Simulation summary

r2SCAN ΔSCF predicts that an O atom (of a hydroxyl; neighbours In at 2.18 Å (which has 6 O), In at 2.20 Å (6 O), In at 2.24 Å (6 O); H at 1.022 Å; 1.02 Å from the defect) at interstitial H (charge +1; as a hydroxyl; nearest metals In at 2.4 Å, In at 2.4 Å, In at 2.8 Å, In at 2.9 Å and In at 2.9 Å) in In-Ga-O in the amorphous phase (In:Ga at. ratio 3:1) (remark: a learned potential made the glass; without the cell's charged background, about 0.2 eV higher per unit of positive charge) has an O 1s core-level binding energy shift relative to the O average in the defect-free film of 1.17 eV. binary-encounter-Bethe (BEB) theory on Hartree-Fock orbitals with an ωB97M-V threshold gives gaseous RuO(OH)2 (name: dihydroxooxoruthenium) (remark: not checked against measurements; a ground state's spin is unsure) a total electron-impact ionization cross section at 10 eV of 0.0114 Å² and a total electron-impact ionization cross section at 12 eV of 0.0940 Å². r2SCAN with HSE06 band edges predicts that Co in an interstitial position (Coᵢ) in zircon-type ZrSiO₄ (remark: a lower state may be missing; less sure for a partly filled d or f shell; an unsure finite-size correction; the host's gap may be too narrow) has a trap level Et − Ev (2+/3+) of 1.63 eV and a trap depth Ec − Et (2+/3+) of 4.82 eV. HSE gives O_i point defect near the interface of a-HfO₂ on a-Al₂O₃ (3.2 Å inside amorphous HfO₂ from interface 2, 1×Al + 1×Hf + 1×O bonding in charge state +2, 1×Al + 2×Hf in charge state -2) (remark: one site in one model; this method missed its lab check) an isotropic part of the 17O hyperfine tensor at the atom with the largest spin, charge state +1 of -49.0 MHz. HSE06 on r2SCAN+rVV10 geometries gives a heterobilayer with ZrSe₂ on top of polar CuBiP₂Se₆ (√3×√3 ZrSe₂ on the Cu side of the 1×1 polar layer, rotated 30°, polar layer strained to match and polarized toward the interface) (remark: not checked against measurements) a calculated bandgap energy of 1.09 eV. BEEF-vdW on rev-vdW-DF2 geometries gives an ordered monolayer of the silanetriol C11H24O3Si (O-H* + R-Si(OH)3 → O-Si(OH)2R* + H2O, R = undec-10-enyl) on β-Si3N4(0001) with 6.0 OH and 6.0 NH per nm² (remark: not checked against measurements; the silanes aren't cross-linked; the uncoated surface has a lower, rebuilt form; a small difference, which magnifies errors) a ΔE_rxn per additional molecule for a coverage change from 2.00 to 4.00 nm⁻² (exothermic if negative) of -0.2 eV. r2SCAN on HSE06 geometries predicts that Pd replacing Ti (Pd_Ti) in rutile (titanium dioxide) (charge +2, spin 1, about Cs symmetry, nucleus: O with 1 Pd at 1.94 Å and 2 Ti at 2.14 to 2.18 Å, with the most spin, mean of 2 alike) (remark: a lower, rearranged state exists) has a quadrupolar coupling constant χ of oxygen-17 of -6.82 MHz and a N↑ − N↓ in the atom's Voronoi cell of 0.655 electrons. RPBE gives substitutional Nb (Nb_Co) in cobalt in Fm3̄m, cubic a local moment of the impurity atom of -0.5 μB and a defect-induced change in total magnetic moment of -4.7 μB. RPBE + harmonic transition-state theory on rescaled rev-vdW-DF2 geometries and vibrations gives N out-diffusion at the Al/Ni-terminated NiAl(110) surface (most weakly bound atom of a 10.0 atoms/nm² N adlayer (7 per cell), the rest remaining adsorbed, from its most stable site at a depth of 2.15–4.3 Å to its most stable subsurface site within 2.15 Å of the surface) (remark: not checked against measurements; the layer reconstructs the surface, and other reconstructions may be lower) a rate constant at 200 °C expressed as log₁₀(k/s⁻¹) of 12.4, a rate constant at 300 °C expressed as log₁₀(k/s⁻¹) of 12.5 and a rate constant at 400 °C expressed as log₁₀(k/s⁻¹) of 12.6. r2SCAN+rVV10 predicts that the reaction Si2H5* + H* → SiH2* + SiH4(g) (elimination from an adsorbed fragment; the group's SiH3 leaves with the other site's H, and its Si atom bonds to that site) at the two atoms of one dimer (Ge-Si2H5 and Ge-H) on otherwise H-covered Ge(001) with a (2×1) reconstruction (2.56 nm² simulation cell) has a ZPE contribution to the activation energy of -0.09 eV and a zero-point energy correction to the reaction energy to the separated products of -0.04 eV. HISS predicts that a P–C defect pair (P_Si–C_O) in α-quartz silica (spin-polarized, total moment 2 μB at charge state +1 and 1 μB at charge state 0) (remark: such values missed their lab check) has an emission bandwidth at 0 K for electron capture by a center of charge +1 of 0.74 eV and a full width at half maximum of the emission band at 0 K for hole capture at charge 0 of 0.72 eV. detailed balance with unit sticking on r2SCAN+rVV10//rev-vdW-DF2 predicts that adsorbed MoO₂I on the Mo–Si-terminated t-MoSi₂(110) surface (t = tetragonal) (remark: the same calculation in rev-vdW-DF2 missed its lab check on binding energies) has a log10(k_des/s⁻¹) at 200 °C of -33.6, a log10(k_des/s⁻¹) at 300 °C of -24.5 and a log10(k_des/s⁻¹) at 400 °C of -18.2.